DFT results

HSE06 run on baddeleyite-type HfO2, N_O–Y_Hf center, charge +3, spin 1/2, on the O site with 3 Hf at a mean 2.08 Å, about C1 symmetry, nucleus: Hf with 7 O at 2.03 to 2.49 Å, 3.41 Å from the atom with the most spin (remark: the isotropic part lacks core polarization) finished: isotropic ¹⁷⁷Hf hyperfine coupling a = 7.36 MHz, axial ¹⁷⁷Hf hyperfine coupling b (A∥ = a + 2b) = 1.16 MHz